Computed values

| Compound | Symmetry | Functional | Volume [Å³/atom] |
|---|---|---|---|
| Al₂MgSe₄ | #166 | HSE06+D3 | 22.9 |
| Sb₂TeS₂ | #62 | r2SCAN+rVV10 | 29.3 |
| AlCuNi | #63 | r2SCAN | 11.7 |
| Hf₅SrN₇ | #63 | r2SCAN | 12.8 |